GGA-PBEsol gives the (110) tetragonal PdCoFe2 surface (No. 123) (3.8 Å thick film) (remark: doubtful) a spin polarization near the Fermi level of -61.66 %.
PBE+D3(BJ) gives the neutral point defect Ti_i in beta-titanium trichloride (24-atom simulation cell) (remark: doubtful) a spin polarization near the Fermi level of 61.11 %.
r²SCAN predicts that a sheet of VSnSe4 (C2/m) (1 layer) (remark: doubtful) has a spin polarization near the Fermi level of 63.68 %.
GGA-PBEsol predicts that the point defect Mn_Cr (site 1 of 3) in trigonal Al2Cr3ZrC2 (No. 156) (1/12 substitution) has a spin polarization near the Fermi level of 7.41 %.
GGA-PBE gives Heusler SnCo2Ti (remark: doubtful: the average over energy may be far from the value at the Fermi level itself, and can even change the other way) a spin polarization near the Fermi level of 51.15 %.
GGA-PBEsol predicts that the point defect Fe_Ag in face-centered cubic silver (1/27 substitution) has a spin polarization near the Fermi level of -30.57 %, a cell spin magnetic moment of 2.403 μB and a largest on-site spin moment of 2.860 μB.
rVV10 gives a neutral Se vacancy (site 4 of 4) in MnSb2Se4 (P-1) (28-atom cell) (remark: not the ground state; doubtful) a spin polarization near the Fermi level of 1.64 %.
GGA-PBEsol predicts that the point defect Cu_Ni (site 2 of 3) in tetragonal Ni6CoFe7 (No. 123) (dopant: Cu, 8.33%) (remark: doubtful: differences from other cells or methods may come from unequal k-meshes, smearings or other settings) has a spin polarization near the Fermi level of -26.38 %, a cell spin magnetic moment of 45.33 μB and a largest on-site spin moment of 2.558 μB.
GGA-PBEsol gives the (110) surface of Fe2RuPb (Fm-3m) (4.3 Å film) a spin polarization near the Fermi level of -32.73 % and a largest on-site spin moment of 2.673 μB.
r²SCAN predicts that trigonal MoTiN2 (No. 156) has a spin polarization near the Fermi level of -8.58 %.
GGA-PBE predicts that the (111) α-iron surface (4.1 Å thick film) has a spin polarization near the Fermi level of -32.39 % and a largest on-site spin moment of 2.838 μB.
r²SCAN predicts that a (111) film of Ni3Fe (about 8 Å thick) (remark: doubtful) has a spin polarization near the Fermi level of -53.32 %.
GGA-PBEsol gives the (111) L12 Fe3Ge surface (4.1 Å thick film) (remark: doubtful) a spin polarization near the Fermi level of -61.23 %.
GGA-PBEsol predicts that trigonal FeMnTe2 (No. 164) (remark: doubtful) has a spin polarization near the Fermi level of 7.16 %.
GGA-PBEsol predicts that Fe3NiB2 (Fmm2) has a spin polarization near the Fermi level of -15.53 % and a largest on-site spin moment of 2.006 μB.
GGA-PBE predicts that the (100) tetragonal GaMnGe surface (No. 129) (5.9 Å thick film) (remark: doubtful) has a spin polarization near the Fermi level of -27.45 %.